Calculated properties

1. aqueous conversion of [Pt(C3H3O4)(H2O)3]⁺ (square planar, singlet, ligand bound by 1 carboxyl O, protonated at carboxyl O) to [Pt(C3H3O4)(H2O)2]⁺ (square planar, singlet, ligand bound by 2 carboxyl O, protonated at carboxyl O), balanced by liquid water; ligand, in any protonation state: malonate: r2SCAN-D4/SMD//B3LYP-D4 with no outer waters (remark: not checked against measurements) standard Gibbs energy change at 25 °C 2.9 kJ/mol
2. hexagonal lanthanum oxide, (Ge(La) + Oᵢ) complex, charge 0, spin 1/2, about C1 symmetry, nucleus: La with 7 O at 2.36 to 2.72 Å, 2.63 Å from the atom with the most spin: PBEsol on HSE06 geometries (remark: this charge is never the stable one; the isotropic part lacks core polarization) isotropic ¹³⁹La hyperfine coupling a -9.97 MHz, axial ¹³⁹La hyperfine coupling b (A∥ = a + 2b) -0.94 MHz
3. diamond cubic Si [Fd-3m], Te on Si's site next to Te on Si's site, charge +1, spin 1/2, about C3v symmetry, nucleus: Si with 4 Si at 2.36 Å, 4.48 Å from the atom with the most spin, mean of 3 alike: hybrid DFT (HSE06) (remark: probably depends on the cell's size; the isotropic part lacks core polarization) principal ²⁹Si hyperfine value (smallest in size) -18.7 MHz, principal ²⁹Si hyperfine value (middle in size) -18.9 MHz, principal ²⁹Si hyperfine value (largest in size) -19.0 MHz
4. cubic BAs [F-43m], interstitial Au, in the growth that favours it most, with chemical potentials relative to the elements of -0.12 eV for Au: r2SCAN with HSE06 band edges (remark: a lower state may be missing; not converged with the cell's size; not checked against measurements) formation energy with Fermi level at valence band top (charge -1) 9.46 eV